According to r2SCAN + dilute-defect thermodynamics, a vacant Si site in moly disilicide (MoSi2) [I4/mmm, no. 139] (remark: not checked against measurements; may not be converged with the cell's size) has an effective formation energy at low temperature (stoichiometric crystal) of 2.46 eV.
According to r2SCAN + dilute-defect thermodynamics, Al on the Y site in Al2Y [Fd-3m, no. 227] (remark: not checked against measurements) has an effective formation energy at low temperature (stoichiometric crystal) of 1.93 eV.
According to r2SCAN + dilute-defect thermodynamics, Al on the Pd site in Pd2Al3 [P-3m1, no. 164] (remark: not checked against measurements) has an effective formation energy at low temperature (stoichiometric crystal) of 0.66 eV.
According to RPBE + dilute-defect thermodynamics, Al vacancy in Al3Lu [Pm-3m] (remark: not checked against measurements) has an effective formation energy at low temperature (stoichiometric crystal) of 1.10 eV.